We ran r2SCAN meta-GGA on BiInO<sub>4</sub> (#13) and found that its shear modulus is 59 GPa and its Young's modulus is 156 GPa. We ran HSE06 hybrid DFT on GaSbO<sub>4</sub> (#109) and found that its computed band gap is 2.91 eV. We ran r²SCAN+rVV10 on the (110) surface of Ba4Ti11O26 (P1) (remark: a learned potential puts a cut that couldn't be used 0.21 J/m² lower) and found that its semilocal electron affinity is 3.99 eV and its semilocal ionisation energy is 7.01 eV. We ran r2SCAN meta-GGA on MgTaAl<sub>2</sub> (102) (#123) and found that its surface energy is 1.20 J/m². When K2GeP2 (Ibam) is calculated with HSE06 hybrid DFT, the computed least direct gap is 2.16 eV. We ran HSE06 hybrid DFT on CsBaTa<sub>2</sub>O<sub>6</sub>F (#123) and found that its volume is 16.4 Å³ per atom. We ran DFT (PBEsol) on Ta<sub>11</sub>Ru<sub>6</sub>Hg<sub>2</sub> (#129) and found that its density is 15.62 g/cm³, its energy above competing phases is 34 meV/atom and its states at Fermi level is 0.69 per eV per atom. When Tl<sub>2</sub>CdO<sub>2</sub> (#164) is calculated with r2SCAN meta-GGA, the volume is 19.1 Å³ per atom.